pristine copper (111) substrate, C atom (bonded to 3 H and C) of intact adsorbed MeCHO, adsorbate coverage of 1.14 per nm² | PBEsol ΔSCF on r²SCAN+rVV10 geometries (remark: the hole is probably overscreened in this small cell; a charge-transfer final state, so the main line may lie higher) | E_B(C 1s) (E_F = 0, calibrated to one experimental line) 285.93 eV
Al2O3 glass, reaction Al-O + H2O → Al-OH + H-O of one molecule with one Al-O bond, in the product formed at one 1.72 Å bond chosen for its low-lying saddle point, between the attacked Al (bonded to 4 O) and the leaving O (bonded to 3 Al, at 127° and 148° to the bond) | r²SCAN+rVV10 (remark: a learned potential made the glass; other bonds change too; the attacked bond doesn't fully break) | Bader atomic charge Q of the attacked aluminum centre 2.50 e | Bader charge of the leaving oxygen -1.49 e | Bader charge of the oxygen from the molecule -1.50 e | net atomic charge of the transferred H from Bader analysis 0.63 e
H-terminated Ge(001)-(2×1), band of the symmetric Ge-H stretch of GeH2 bonded to two Ge (2 modes per cell) at the reacting site before the step H* + H* → H2(g) (with both atoms from the first of two neighbouring top atoms that aren't dimerised (GeH-H and GeH-H); each site atom also has an outer H), slab model with a cell area of 2.6 nm² | rev-vdW-DF2 | average bond length for the stretching mode 1.554 Å
the gas-phase dissociation WHCl5 → WHCl4 + Cl | ωB97M-V//ωB97X-D3(BJ) (remark: not checked against measurements) | bond dissociation energy at 0 K 2.05 eV